Calculations on Mg3SSe2 [Immm, no. 71] (+2% biaxial strain in (001), no Poisson relaxation) with DFT (PBEsol) yield a calculated band gap of 1.9 eV.